Computed values

[r²SCAN] InCsBr3 (space group Fm-3m), (110) face, 16.1 Å film: surface energy = 0.1 J/m²
[GGA-PBEsol] MgCd2ZnO4 (space group C2/m), (010) surface, 4.7 Å film: surface energy = 1.6 J/m²
[r²SCAN] Sn2Pb3SeTe4 (space group I4/mmm), (100) face, 6.7 Å film: surface energy = 0.5 J/m²
[GGA-PBEsol] GaZnSc2 (space group Fm-3m), (110) face, 9.3 Å film: surface energy = 1.5 J/m²
[MACE-MPA-0 (machine-learned potential)] Hf3C2O (space group C2/m), (100) surface, 4.9 Å film: surface energy = 2.3 J/m²
[GGA-PBEsol] CuNi2Co (space group P4/mmm), (110) face, 7.0 Å film: surface energy = 2.6 J/m²
[GGA-PBEsol] SnCa2Te3 (space group Immm), (100) face, 8.9 Å film (remark: doubtful): surface energy = 0.5 J/m²
[HISS] NiGeP3 (space group Cc), (010) face, 10.6 Å film (remark: doubtful: it includes the strain energy of another functional's geometry): surface energy = 0.7 J/m²
[rev-vdW-DF2] ZnCu2La3 (space group P4/mmm), (110) face, 5.1 Å film (remark: doubtful: it includes the strain energy of another functional's geometry): surface energy = 1.0 J/m²
[PBEsol+D3(BJ)] LuPb2 (space group I4/mmm), (101) surface, 10.9 Å film (remark: doubtful: it includes the strain energy of another functional's geometry): surface energy = 1.2 J/m²
[EAM (force field)] Pt2Cu3Al2 (space group R3m), (11-20) surface, 6.9 Å film: surface energy = 2.0 J/m²
[GGA-PBEsol] Ru3Ta2 (space group I4/mmm), (110) face, 6.7 Å film: surface energy = 2.6 J/m²